At the GGA-PBEsol level, Ni3Al4 (space group C2/m, #12) shows a volume of 14.0 Å³/atom.
According to rev-vdW-DF2, Zr3SnS8 (space group Imm2, #44) has a calculated band gap of 0.00 eV.
According to r²SCAN, RhRuZn2 (space group Fm-3m, #225) has a net magnetic moment of 0.34 μB/atom.
At the GGA-PBE level, Ba2SnTiO6 (space group Fm-3m, #225) ((001) plane strained biaxially by +1%) shows a lowest optical phonon at the zone centre (negative if imaginary) of 108.1 cm⁻¹, a mean electronic relative permittivity of 5.370, a long-wavelength refractive index (mean over directions) of 2.317 and a birefringence (extraordinary less ordinary index) of 0.001.
According to GGA-PBE, ordered AlP0.4As0.6 (space group R3m, #160) ((0001) plane strained biaxially by -1%) (remark: without LO-TO splitting) has a highest zone-center phonon frequency of 446 cm-1.
According to PET-OMAD-S (machine-learned potential), IrCu2Al6 (space group P2/m, #10) (remark: without LO-TO splitting) has a highest zone-center phonon frequency of 394 cm-1.
Experiment gives unstrained Sb2Te3 (R-3m) a band gap of 0.3 eV (300 K). According to HSE, Sb2Te3 (antimony tritelluride) (space group R-3m, #166) (uniaxial strain ε = +3% along [11-20]) (remark: doubtful: the step to a band edge, which was taken from another method's bands, may not hold here) has a calculated band gap of 0.00 eV.
According to GGA-PBE, ordered Hf0.5Ti0.5Si0.5Ge0.5 (space group Pmm2, #25) has a density of states within about 0.2 eV of the Fermi level of 0.518 states/eV per atom.
At the MACE-MPA-0 (machine-learned potential) level, MnPdNi6 (space group P4/mmm, #123) shows a bulk modulus of 184 GPa.
At the GGA-PBE level, TiSi4C5 (space group R3m) shows a lattice constant a of 3.130 Å, a lattice constant c of 38.95 Å, a density of 3.320 g/cm³ and a mean distance to the nearest neighbour of 1.911 Å.
At the GGA-PBE level, a sheet of AuHO2 (remark: doubtful) shows an electron affinity of 4.98 eV.
At the DFT-LDA level, GeScBiTe4 (space group I-4m2) (+2% uniaxial strain along [001]) shows a calculated band gap of 0.00 eV.
According to MACE-MPA-0 (machine-learned potential), TaNbAsP (space group Pc) has a volume of 16.5 Å³/atom.
According to PBE+D3(BJ), VSnS2Se2 (space group P3m1, #156) ((0001) plane strained biaxially by +0.75%) has a net magnetic moment of 0.17 μB/atom.
According to SevenNet-l3i5 (machine-learned potential), Zr3Co3Ge2Si (space group P-6, #174) has a volume of 15.3 Å³/atom.
According to GGA-PBEsol, Al3As2Sb (space group P3m1, #156) (uniaxial strain ε = +0.75% along [1-100]) has a volume of 25.1 Å³/atom.